{"formula": "65SiO2-35BaO glass (mol%)", "xc": "r²SCAN", "remark": "a learned potential made the glass", "static dielectric constant ε_0": 8.43}
{"formula": "Ge35Se45S20 glass", "xc": "r²SCAN", "remark": "a learned potential made the glass", "static dielectric constant ε_0": 8.12}
{"formula": "57.1In2O3-31.9SiO2-10.9Ga2O3 glass (mol%)", "xc": "r²SCAN", "remark": "a learned potential made the glass", "static dielectric constant ε_0": 14.2}
{"formula": "73.4ZrO2-19Ta2O5-7.6Nb2O5 glass (mol%)", "xc": "r²SCAN", "remark": "a learned potential made the glass", "static dielectric constant ε_0": 22.9}
{"formula": "Si29Se71 glass", "xc": "r²SCAN", "remark": "a learned potential made the glass", "static dielectric constant ε_0": 5.98}
{"formula": "amorphous Zn35Sn27In26Si12 oxide", "xc": "r²SCAN", "remark": "a learned potential made the glass", "static dielectric constant ε_0": 13.9}
{"formula": "74.7SiO2-20BaO-5.3P2O5 glass (mol%)", "xc": "r²SCAN", "remark": "a learned potential made the glass", "static dielectric constant ε_0": 6.75}
{"formula": "Ge40As24Se36 glass", "xc": "r²SCAN", "remark": "a learned potential made the glass", "static dielectric constant ε_0": 16.5}
{"formula": "79ZrO2·21TiO2 glass", "xc": "r²SCAN", "remark": "a learned potential made the glass", "static dielectric constant ε_0": 24.7}
{"formula": "Ge24Sb20Te56 glass", "xc": "r²SCAN", "remark": "a learned potential made the glass", "static dielectric constant ε_0": 36.7}
{"formula": "69.9SiO2-22.7La2O3-7.4GeO2 glass (mol%)", "xc": "r²SCAN", "remark": "a learned potential made the glass", "static dielectric constant ε_0": 11.0}
{"formula": "Al0.7Hf0.3O0.825N0.55 glass", "xc": "r²SCAN", "remark": "a learned potential made the glass", "static dielectric constant ε_0": 13.4}
{"formula": "amorphous Zr44La22Si20Hf14 oxide", "xc": "r²SCAN", "remark": "a learned potential made the glass", "static dielectric constant ε_0": 19.2}
{"formula": "Ge31Te38S31 glass", "xc": "r²SCAN", "remark": "a learned potential made the glass", "static dielectric constant ε_0": 13.8}
{"formula": "AlO0.704N0.531 glass", "xc": "r²SCAN", "remark": "a learned potential made the glass", "static dielectric constant ε_0": 9.45}
{"formula": "Si0.93Zr0.07O0.461N1.026 glass", "xc": "r²SCAN", "remark": "a learned potential made the glass", "static dielectric constant ε_0": 8.18}
{"formula": "amorphous Si59B24Zr17 oxynitride with 44% N", "xc": "r²SCAN", "remark": "a learned potential made the glass", "static dielectric constant ε_0": 8.17}
{"formula": "La0.5Lu0.5O1.225N0.183 glass", "xc": "r²SCAN", "remark": "a learned potential made the glass", "static dielectric constant ε_0": 21.7}
{"formula": "Si0.62Ca0.32Y0.06O0.708N0.628 glass", "xc": "r²SCAN", "remark": "a learned potential made the glass", "static dielectric constant ε_0": 9.92}
{"formula": "56.2In2O3-43.8GeO2 glass (mol%)", "xc": "r²SCAN", "remark": "a learned potential made the glass", "static dielectric constant ε_0": 13.9}
{"formula": "Si30Ge18Te36Se16 glass", "xc": "r²SCAN", "remark": "a learned potential made the glass", "static dielectric constant ε_0": 12.8}
{"formula": "76ZnO-19.8HfO2-4.2In2O3 glass (mol%)", "xc": "r²SCAN", "remark": "a learned potential made the glass", "static dielectric constant ε_0": 14.6}
{"formula": "amorphous Si61La34Al5 oxynitride with 19% N", "xc": "r²SCAN", "remark": "a learned potential made the glass", "static dielectric constant ε_0": 12.4}
{"formula": "54TiO2-24.1Ta2O5-21.9Nb2O5 glass (mol%)", "xc": "r²SCAN", "remark": "a learned potential made the glass", "static dielectric constant ε_0": 21.9}
{"formula": "68.3SnO2-24.2In2O3-7.5WO3 glass (mol%)", "xc": "r²SCAN", "remark": "a learned potential made the glass", "static dielectric constant ε_0": 14.6}
{"formula": "46.4HfO2-19.2Lu2O3-13.2Al2O3-21.2SiO2 glass (mol%)", "xc": "r²SCAN", "remark": "a learned potential made the glass", "static dielectric constant ε_0": 12.9}
{"formula": "62.6Ta2O5-37.4PbO glass (mol%)", "xc": "r²SCAN", "remark": "a learned potential made the glass", "static dielectric constant ε_0": 19.7}
{"formula": "94.7SiO2-5.3Li2O glass (mol%)", "xc": "r²SCAN", "remark": "a learned potential made the glass", "static dielectric constant ε_0": 4.28}
{"formula": "58ZnO-24SnO2-18MgO glass (mol%)", "xc": "r²SCAN", "remark": "a learned potential made the glass", "static dielectric constant ε_0": 13.7}
{"formula": "81.7HfO2-18.3Y2O3 glass (mol%)", "xc": "r²SCAN", "remark": "a learned potential made the glass", "static dielectric constant ε_0": 19.8}
{"formula": "71.1ZrO2-20.5Ta2O5-8.4BaO glass (mol%)", "xc": "r²SCAN", "remark": "a learned potential made the glass", "static dielectric constant ε_0": 20.1}
{"formula": "65HfO2-35BaO glass (mol%)", "xc": "r²SCAN", "remark": "a learned potential made the glass", "static dielectric constant ε_0": 17.7}